Computed values

At the HSE06 level, the (11-20) facet of rhombohedral LaPdGaAl [R3m, #160] (4.2 Å thick layer) shows a density of electronic states g(E) within roughly 0.2 eV on either side of the Fermi level of 1.000 states/eV per atom.

According to r2SCAN+SOC, the (100) surface of V5GaAl2 [I4/mmm] (7.3 Å film) has a density of electronic states g(E) within roughly 0.2 eV on either side of the Fermi level of 0.816 states/eV per atom.

At the vdW-DF3-opt2 level, the (100) facet of tetragonal BaAu2GaGe [P4/nmm, #129] (9.2 Å thick layer) shows a density of electronic states g(E) within roughly 0.2 eV on either side of the Fermi level of 0.585 states/eV per atom.

At the WC level, the (110) facet of orthorhombic LaNi3Zn2 [Cmcm, #63] (12.2 Å thick layer) shows a density of electronic states g(E) within roughly 0.2 eV on either side of the Fermi level of 0.677 states/eV per atom.

According to HSE06+D3(BJ), a nanosheet of tetragonal V3Te2 [I4/mmm, #139] (number of layers: 2) has a density of electronic states g(E) within roughly 0.2 eV on either side of the Fermi level of 0.537 states/eV per atom.

At the HSE12s+SOC level, a (100) thin film of BaPdInSn2 (thickness ≈ 10 Å, indices referred to the ordered cell, Al substituted for the outermost In) shows a density of electronic states g(E) within roughly 0.2 eV on either side of the Fermi level of 0.465 states/eV per atom.

According to HSE06, the (100) surface of MoCo3Ni4 [I4/mmm] (5.2 Å film) has a density of electronic states g(E) within roughly 0.2 eV on either side of the Fermi level of 0.237 states/eV per atom, a spin polarisation of the electronic states near the Fermi level of -7.27 % and a largest atomic spin magnetic moment of 2.183 μ_B.

According to PBEsol, the (10-10) facet of trigonal PdNiIn3 [P-3m1, #164] (3.8 Å thick layer) (remark: doubtful) has a density of electronic states g(E) within roughly 0.2 eV on either side of the Fermi level of 0.793 states/eV per atom.